Task: estimate the rev-vdW-DF2 result for Al(CH3)Cl adsorbed on Al/Co-terminated CoAl(110).
Answer: net Bader charge on the adsorbate 0.52 e, work function change on adsorption (one adsorbate per 0.91 nm²) -0.17 eV and highest harmonic wavenumber of the adsorbate 3021 cm-1

Task: estimate the rev-vdW-DF2 result for adsorbed CH2C on Ir(211).
Answer: net Bader charge on the adsorbate -0.35 e, work function change on adsorption (one adsorbate per 1.09 nm²) -0.30 eV and highest harmonic wavenumber of the adsorbate 3088 cm-1